First-principles data

[binary-encounter-Bethe (BEB) theory on Hartree-Fock orbitals with an ωB97M-V threshold] gaseous Si(vinyl)F, name: fluoro(vinyl)silicon (remark: not checked against measurements): σ_ion (total, electron impact, 70 eV) = 8.68 Å², σ_ion (total, electron impact, 100 eV) = 8.45 Å², σ_ion (total, electron impact, 200 eV) = 6.75 Å², σ_ion (total, electron impact, 500 eV) = 4.00 Å², σ_ion (total, electron impact, 1000 eV) = 2.44 Å²
[binary-encounter-Bethe (BEB) theory on Hartree-Fock orbitals with an ωB97M-V threshold] gaseous SBr, name: sulfur monobromide (remark: not checked against measurements): σ_ion (total, electron impact, 70 eV) = 7.38 Å², σ_ion (total, electron impact, 100 eV) = 6.90 Å², σ_ion (total, electron impact, 200 eV) = 5.16 Å², σ_ion (total, electron impact, 500 eV) = 2.88 Å², σ_ion (total, electron impact, 1000 eV) = 1.71 Å²
[binary-encounter-Bethe (BEB) theory on Hartree-Fock orbitals with an ωB97M-V threshold] gaseous WCl5(SMe), name: pentachloro(methanethiolato)tungsten (remark: not checked against measurements; Hartree-Fock's electronic state may differ from DFT's): σ_ion (total, electron impact, 70 eV) = 24.8 Å², σ_ion (total, electron impact, 100 eV) = 24.0 Å², σ_ion (total, electron impact, 200 eV) = 18.7 Å², σ_ion (total, electron impact, 500 eV) = 10.8 Å², σ_ion (total, electron impact, 1000 eV) = 6.52 Å²
[binary-encounter-Bethe (BEB) theory on Hartree-Fock orbitals with an ωB97M-V threshold] gaseous ZnCl(OiPr), name: chloro(isopropoxo)zinc (remark: not checked against measurements): σ_ion (total, electron impact, 70 eV) = 14.6 Å², σ_ion (total, electron impact, 100 eV) = 14.5 Å², σ_ion (total, electron impact, 200 eV) = 12.0 Å², σ_ion (total, electron impact, 500 eV) = 7.43 Å², σ_ion (total, electron impact, 1000 eV) = 4.64 Å²